Mg3SSe2 (#156)
functional: r2SCAN
mean electron mass: 0.24 m_e

alpha-tungsten hexachloride, under +2.25% shear between [1-100] and [11-20]
functional: rev-vdW-DF2
remark: doubtful
mean electron mass: 1.01 m_e

CuFeBi (#129)
functional: PBEsol
volume: 17 Å³/atom

C2Cl4N3Bi (#63)
functional: r²SCAN+D3(BJ)
density: 3.403 g/cm³
mean distance to the nearest neighbour: 1.720 Å
lattice constant a: 7.785 Å
lattice constant b: 13.46 Å
lattice constant c: 7.761 Å
mean distance from the Bi site to its 2 nearest neighbours: 2.276 Å

Pb2HgZnS4 (R3m)
functional: PBEsol
mean electron mass: 0.58 m_e

LuCo (R-3m)
functional: HSE06
net moment: 0.8 μB/atom

LiAlSe2 (I-42d), -1.6% uniaxial strain along [100]
functional: LDA
hole mass (harmonic mean over directions): 0.531 m_e
energy relative to the unstrained cell: 0.600 meV/atom
uniaxial stress, positive in tension: -0.518 GPa

U2RuGa8 (#123), uniaxially strained by +0.8% along [001]
functional: LDA
remark: not the ground state; doubtful
net moment: 0.2 μB/atom